Task: estimate the HSE06 on r2SCAN geometries result for a Ga atom (bonded to 4 O; 3.43 Å from the defect) at an O vacancy holding two H (charge 0; as two H on metals; the missing O was bonded to 1 In, 1 Ga and 1 Zn; nearest metals Ga at 1.8 Å, Zn at 2.2 Å, In at 2.3 Å, Zn at 2.8 Å and Ga at 3.6 Å) in InGaZnO4 with an amorphous structure (remark: such values missed their lab check; a learned potential made the glass; includes a lasting rearrangement of the glass; the sign means little, as η is near 1).
Answer: ⁷¹Ga C_Q -13.9 MHz